Calculated properties

[MS1] Al2PSb (R3m), -3% biaxial strain in the (10-10) plane: volume = 24 Å³/atom
[HSE06] AuCaSrSb (F-43m), on the lattice of SrCaAuBi: calculated band gap = 0.7 eV
[PBEsol] PtRuTiHfSb2 (Cc), +2.4% uniaxial strain along [010], other dimensions held (remark: without LO-TO splitting): highest zone-center phonon frequency = 244 cm-1
[r2SCAN] AuLa2LiO2Te2 (P-4m2) (remark: without LO-TO splitting): highest zone-center phonon frequency = 408 cm-1
[PBE0] Ga2Al3As5 (Imm2) (remark: without LO-TO splitting): highest zone-center phonon frequency = 372 cm-1
[HSE06] VTi4HfN6 (P3m1) (remark: doubtful: it includes the strain energy of another functional's geometry): formation energy = -1.7 eV/atom
[HSE06] NbTiHfN3 (I4mm): elastic constant C33 = 555.1 GPa, elastic constant C44 = 107.9 GPa, Poisson's ratio (Hill average) = 0.264, longitudinal speed of sound in a polycrystal = 7.394 km/s, transverse speed of sound in a polycrystal = 4.189 km/s, elastic Debye temperature = 630.9 K
[PBEsol] Ca4Po3Te (Pm-3m): longitudinal speed of sound in a polycrystal = 3.421 km/s, transverse speed of sound in a polycrystal = 1.987 km/s, elastic Debye temperature = 204.7 K
[HSE06] Sc4PSe3 (Pm-3m), -2% biaxial strain in the (111) plane: calculated band gap = 0.0 eV
[r2SCAN] CuMg2N2 (C2/m): calculated band gap = 0.5 eV
[PBEsol] Ni7Mn (Fm-3m): formation energy = 0.0 eV/atom
[HSE06] Ba2SrO3 (P-3m1): calculated band gap = 3.7 eV
[LDA] Al5P2Sb3 (I-4m2) (remark: doubtful: it includes the strain energy of another functional's geometry): formation energy = -0.3 eV/atom
[revPBE0] stannite copper cadmium tin sulfide (I-42m), at 1.5 GPa: volume = 21 Å³/atom
[HSE06] PdAu4Sn (C2/m): bulk modulus = 134 GPa
[MS-B86bl] PdPt5Si3 (Amm2): calculated band gap = 0.0 eV